DFT results

KMnScTe3 (Cmcm) was studied in r²SCAN+rVV10, where its field gradient Vzz (K) equals -0.143 ×10²¹ V/m², its field gradient's asymmetry (K) equals 0.52, its quadrupole coupling size (K) equals 0.208 MHz, its highest NQR line (K) equals 0.109 MHz, its field gradient Vzz (Mn) equals -1.84 ×10²¹ V/m² and its field gradient's asymmetry (Mn) equals 0.73.
C12H12Cl3NO2 (P-1) was studied in r²SCAN+rVV10, where its field gradient Vzz (N) equals -8.40 ×10²¹ V/m², its field gradient's asymmetry (N) equals 0.15, its quadrupole coupling size (N) equals 4.15 MHz and its highest NQR line (N) equals 3.27 MHz.
Cu3Co3Te8 (R-3m) was studied in r²SCAN, where its field gradient Vzz (Co) equals -2.62 ×10²¹ V/m², its field gradient's asymmetry (Co) equals 0.02, its quadrupole coupling size (Co) equals 26.6 MHz and its highest NQR line (Co) equals 5.71 MHz.
K3NaCr2Cl9 (P-3m1) was studied in r²SCAN+U+rVV10, where its field gradient Vzz (Na) equals -0.31 ×10²¹ V/m², its field gradient's asymmetry (Na) equals 0.29, its quadrupole coupling size (Na) equals 0.784 MHz, its highest NQR line (Na) equals 0.398 MHz, its field gradient Vzz (Cr) equals -5.53 ×10²¹ V/m² and its field gradient's asymmetry (Cr) equals 0.02.
Y2NiIr4Ga3 (P-4m2) was studied in r²SCAN, where its field gradient Vzz (Y) equals 2.58 ×10²¹ V/m², its field gradient's asymmetry (Y) equals 0.66, its field gradient Vzz (Ni) equals 2.69 ×10²¹ V/m², its field gradient's asymmetry (Ni) equals 0.00, its quadrupole coupling size (Ni) equals 10.6 MHz and its highest NQR line (Ni) equals 5.28 MHz.
Within r²SCAN+rVV10, CsYCdTe3 (Cmcm) is found to have a field gradient Vzz (Cs) of 3.10 ×10²¹ V/m², a field gradient's asymmetry (Cs) of 0.23, a quadrupole coupling size (Cs) of 0.257 MHz, a highest NQR line (Cs) of 0.055 MHz, a field gradient Vzz (Y) of 3.69 ×10²¹ V/m² and a field gradient's asymmetry (Y) of 0.08.
Within r²SCAN, V5Ru2 (C2/m) is found to have a field gradient Vzz (Ru) of 3.29 ×10²¹ V/m², a field gradient's asymmetry (Ru) of 0.45, a quadrupole coupling size (Ru) of 36.5 MHz and a highest NQR line (Ru) of 10.6 MHz.
Within r²SCAN, CrNi9Al2 (P4/mmm) is found to have a field gradient Vzz (Cr) of 1.03 ×10²¹ V/m², a field gradient's asymmetry (Cr) of 0.00, a quadrupole coupling size (Cr) of 3.75 MHz, a highest NQR line (Cr) of 1.87 MHz and a field gradient Vzz (Al) of -0.04 ×10²¹ V/m².
Within r²SCAN, ScFeGe (P4/nmm) is found to have a field gradient Vzz (Ge) of 1.97 ×10²¹ V/m², a field gradient's asymmetry (Ge) of 0.00, a quadrupole coupling size (Ge) of 9.32 MHz and a highest NQR line (Ge) of 1.55 MHz.
CaRh2In9 (P6/mmm) was studied in r²SCAN, where its field gradient Vzz (Ca) equals -0.33 ×10²¹ V/m², its field gradient's asymmetry (Ca) equals 0.00, its quadrupole coupling size (Ca) equals 0.330 MHz and its highest NQR line (Ca) equals 0.071 MHz.
Within r²SCAN, LaSc2Pt4Al (R-3m) is found to have a field gradient Vzz (La) of -1.14 ×10²¹ V/m², a field gradient's asymmetry (La) of 0.00, a quadrupole coupling size (La) of 5.69 MHz, a highest NQR line (La) of 1.22 MHz, a field gradient Vzz (Sc) of 4.03 ×10²¹ V/m² and a field gradient's asymmetry (Sc) of 0.00.
Within r²SCAN, Fr2RuO2F4 (C2/m) is found to have a field gradient Vzz (O) of -7.86 ×10²¹ V/m², a field gradient's asymmetry (O) of 0.02, a quadrupole coupling size (O) of 4.86 MHz, a highest NQR line (O) of 1.46 MHz, a field gradient Vzz (F) of 16.0 ×10²¹ V/m² and a field gradient's asymmetry (F) of 0.13.
CdPd2(PO4)2 (Fddd) was studied in r²SCAN, where its field gradient Vzz (Cd) equals 7.01 ×10²¹ V/m², its field gradient's asymmetry (Cd) equals 0.67, its field gradient Vzz (P) equals 0.98 ×10²¹ V/m² and its field gradient's asymmetry (P) equals 0.24.
Tl2Co3F8 (C2/m) was studied in r²SCAN+U+rVV10, where its field gradient Vzz (Tl) equals -9.89 ×10²¹ V/m² and its field gradient's asymmetry (Tl) equals 0.39.
Zr4TiZn (Cmmm) was studied in r²SCAN, where its field gradient Vzz (Ti) equals -1.19 ×10²¹ V/m², its field gradient's asymmetry (Ti) equals 0.22, its quadrupole coupling size (Ti) equals 7.09 MHz, its highest NQR line (Ti) equals 1.51 MHz, its field gradient Vzz (Zn) equals 1.40 ×10²¹ V/m² and its field gradient's asymmetry (Zn) equals 0.17.
La4Ag2Au5 (P2/m) was studied in r²SCAN, where its field gradient Vzz (Ag) equals 11.2 ×10²¹ V/m² and its field gradient's asymmetry (Ag) equals 0.62.
Within r²SCAN+rVV10, Cs2LiTaSe4 (Fddd) is found to have a field gradient Vzz (Cs) of 6.33 ×10²¹ V/m², a field gradient's asymmetry (Cs) of 0.84, a quadrupole coupling size (Cs) of 0.525 MHz, a highest NQR line (Cs) of 0.104 MHz, a field gradient Vzz (Li) of -0.047 ×10²¹ V/m² and a field gradient's asymmetry (Li) of 0.40.
La2AgSi3 (Fmmm) was studied in r²SCAN, where its field gradient Vzz (Ag) equals 7.60 ×10²¹ V/m² and its field gradient's asymmetry (Ag) equals 0.09.
Within r²SCAN+U, ZnPaMo2O8 (I-4) is found to have a field gradient Vzz (Zn) of 0.60 ×10²¹ V/m², a field gradient's asymmetry (Zn) of 0.00, a quadrupole coupling size (Zn) of 1.76 MHz and a highest NQR line (Zn) of 0.527 MHz.
Within r²SCAN, MgTi4Ni5 (P4/mmm) is found to have a field gradient Vzz (Mg) of -0.98 ×10²¹ V/m², a field gradient's asymmetry (Mg) of 0.00, a quadrupole coupling size (Mg) of 4.71 MHz and a highest NQR line (Mg) of 1.41 MHz.
Ca3C3Se (P3m1) was studied in r²SCAN, where its field gradient Vzz (Se) equals 4.02 ×10²¹ V/m² and its field gradient's asymmetry (Se) equals 0.00.
LaYRh4Si4 (P4/mmm) was studied in r²SCAN, where its field gradient Vzz (Rh) equals -2.46 ×10²¹ V/m² and its field gradient's asymmetry (Rh) equals 0.02.
Sc3Ni2Si2 (Pbcm) was studied in r²SCAN, where its field gradient Vzz (Ni) equals 5.02 ×10²¹ V/m², its field gradient's asymmetry (Ni) equals 0.04, its quadrupole coupling size (Ni) equals 19.7 MHz and its highest NQR line (Ni) equals 9.83 MHz.
Within r²SCAN, Fr2Hf(BO3)2 (R-3m) is found to have a field gradient Vzz (B) of 2.68 ×10²¹ V/m², a field gradient's asymmetry (B) of 0.00, a quadrupole coupling size (B) of 2.63 MHz, a highest NQR line (B) of 1.32 MHz, a field gradient Vzz (O) of -6.64 ×10²¹ V/m² and a field gradient's asymmetry (O) of 0.80.